Simulation summary

crystal & symmetry & theory & result \\
\hline
SrCuPF & P4/nmm & GGA-PBEsol & heat of formation -1.82 eV/atom \\
monoclinic Cu2ZnI2Cl4 & No. 3 & r2SCAN+rVV10 with independent particles and HSE06's gap, where absorption reaches 1 per μm & photon energy at which the absorption coefficient reaches 1 μm⁻¹ 0.58 eV \\